DFT results

HISS gives the (11-20) surface plane of rhombohedral OsTlO3 (space group R-3, rhombohedral) (5.4 Å slab) an E_vac − E_VBM of 4.09 eV.
PBEsol+U predicts that the (100) surface plane of melilite-type Ba2CuGe2O7 (12.7 Å slab) has an E_vac − E_VBM of 3.97 eV.
r2SCAN predicts that the (010) surface plane of orthorhombic ordered Cd0.2Zn0.8Se0.8Te0.2 (space group Imm2, orthorhombic) (8.2 Å slab) has an E_vac − E_VBM of 5.23 eV.
r2SCAN predicts that the (001) surface plane of tetragonal CrBr2 (space group P42/mnm, tetragonal) (7.5 Å slab) has an E_vac − E_VBM of 5.62 eV.
HSE06 predicts that the (010) surface plane of monoclinic Y4N2Te3 (space group C2/m, monoclinic) (8.1 Å slab) has an E_vac − E_VBM of 4.66 eV.
r2SCAN gives the (100) surface of MgC2 (space group P42/mnm) (7.8 Å film) an E_vac − E_VBM of 6.49 eV.
HSE06 predicts that the (11-20) surface plane of trigonal MgPb2S2Se (space group P3m1, trigonal) (6.1 Å slab) has an E_vac − E_VBM of 5.03 eV.
SCAN+rVV10 gives the (100) surface plane of orthorhombic Fr4RbBr5 (space group Immm, orthorhombic) (7.7 Å slab) an E_vac − E_VBM of 5.38 eV.
r2SCAN predicts that the (11-20) surface plane of rhombohedral ordered Hg0.4Zn0.6Se0.2Te0.8 (space group R3m, rhombohedral) (8.7 Å slab) has an E_vac − E_VBM of 5.43 eV.
r2SCAN predicts that the (010) surface plane of orthorhombic Ca2PF (space group Pmmn, orthorhombic) (8.5 Å slab) has an E_vac − E_VBM of 2.14 eV.
HSE12 predicts that the (010) surface plane of monoclinic Ba2Y2O5 (space group C2/m, monoclinic) (4.3 Å slab) has an E_vac − E_VBM of 4.67 eV.
PBEsol+D3 gives the (11-20) surface plane of rhombohedral MgCu2Se2 (space group R-3m, rhombohedral) (15.7 Å slab) an E_vac − E_VBM of 4.78 eV.
HSE06 predicts that the (11-20) surface plane of rhombohedral ordered Cd0.75Zn0.25S0.75Te0.25 (space group R3m, rhombohedral) (8.3 Å slab) has an E_vac − E_VBM of 6.72 eV.
AM05 gives the (100) surface of YBiSe (space group P4/nmm) (8.4 Å film) an E_vac − E_VBM of 4.38 eV.
r2SCAN predicts that the (010) surface plane of monoclinic Cu2CdIn2Se5 (space group Cm, monoclinic) (4.1 Å slab) has an E_vac − E_VBM of 4.95 eV.
r2SCAN gives the (010) surface of SmSeO3Cl (space group Pnma) (7.1 Å film) an E_vac − E_VBM of 7.30 eV.
HSE06 predicts that a slab model of the (11-20) surface of SrCuAs (thickness ≈ 8 Å, indices referred to the ordered cell, Sb substituted for the outermost As) has an E_vac − E_VBM of 3.32 eV.
r2SCAN+D4 gives the (100) surface plane of tetragonal BaGaAlTe4 (space group P4/nbm, tetragonal) (12.6 Å slab) an E_vac − E_VBM of 5.64 eV.
r2SCAN+SOC gives the (110) surface plane of tetragonal In2PBi (space group I-42d, tetragonal) (4.5 Å slab) an E_vac − E_VBM of 4.83 eV.
optB88-vdW predicts that an isolated sheet of monoclinic SnHfSe3 (space group P21/m, monoclinic) (1-layer) has an E_vac − E_VBM of 5.36 eV.
vdW-DF-C09 gives the (11-20) surface plane of rhombohedral ordered Mg0.8Cd0.2Te (space group R3m, rhombohedral) (9.1 Å slab) an E_vac − E_VBM of 5.74 eV.
PBEsol gives the (100) surface of K2CdGeSe4 (space group I-4) (11.3 Å film) an E_vac − E_VBM of 5.31 eV.
HSE06 predicts that the (11-20) surface of Al4P3As (space group P3m1) (9.7 Å film) has an E_vac − E_VBM of 6.11 eV.
vdW-DF-cx gives the (110) surface plane of β-Ni2P2O7 (14.9 Å slab) (remark: not the ground state) an E_vac − E_VBM of 6.26 eV.